Computed values

rhombohedral Sr$_2$NCl (No. 166), (0001) biaxial strain, ε = -4.5% by DFT-PBEsol → strain energy E$_s$ 35.49 meV/atom, ⟨σ$_∥$⟩ (tension positive) -5.864 GPa
pyrochlore La$_2$Ti$_2$O$_7$ (No. 227), (001) biaxial strain, ε = -1% by DFT-r2SCAN → strain energy E$_s$ 2.620 meV/atom, ⟨σ$_∥$⟩ (tension positive) -3.296 GPa
monoclinic GeSi$_2$O$_6$ (No. 5), +1% uniaxial deformation along [100] by DFT-PBE → strain energy E$_s$ 0.271 meV/atom, σ (uniaxial, tension positive) 0.641 GPa
Sb4Se3SI4 (Pm), -2% uniaxial strain along [100] by PET-OMAD-S+D3(BJ) (machine-learned potential) → strain energy E$_s$ 1.330 meV/atom, σ (uniaxial, tension positive) -0.773 GPa
Li2Sr6SbAsO12 (R-3), -1.6% biaxial strain in the (11-20) plane by PET-OMat-S (machine-learned potential) → strain energy E$_s$ 4.126 meV/atom, ⟨σ$_∥$⟩ (tension positive) -3.067 GPa
BiSbI$_6$, sheet, uniaxially strained by +2% along a shortest lattice vector by revPBE → strain energy E$_s$ 0.804 meV/atom, σ$_{2D}$ (uniaxial, tensile positive) 0.191 N/m
tetragonal Pb$_2$RuNbO$_6$ (No. 123), (001) biaxial strain, ε = +2% by MACE-MPA-0 (machine-learned potential) → strain energy E$_s$ 8.297 meV/atom, ⟨σ$_∥$⟩ (tension positive) 4.784 GPa
4H-ZnS, (0001) biaxial strain, ε = +1.2% by DFT-PBEsol → strain energy E$_s$ 2.296 meV/atom, ⟨σ$_∥$⟩ (tension positive) 1.855 GPa
rhombohedral ScInN$_2$ (No. 166), (0001) biaxial strain, ε = -0.8% by PW91 → strain energy E$_s$ 2.050 meV/atom, ⟨σ$_∥$⟩ (tension positive) -3.387 GPa
monoclinic Ge$_2$Si$_3$ (No. 12), +2.4% (001) biaxial strain, out-of-plane dimension fixed by Tersoff (force field) → strain energy E$_s$ 14.91 meV/atom, ⟨σ$_∥$⟩ (tension positive) 4.498 GPa
Mg2ZnO3 (P-3m1), -2% uniaxial strain along [0001] by SevenNet-0 (machine-learned potential) → strain energy E$_s$ 2.872 meV/atom, σ (uniaxial, tension positive) -4.637 GPa
Ba2PbSnO6 (P4/mmm), +1% biaxial strain in the (001) plane by DFT-PBEsol → strain energy E$_s$ 2.406 meV/atom, ⟨σ$_∥$⟩ (tension positive) 2.741 GPa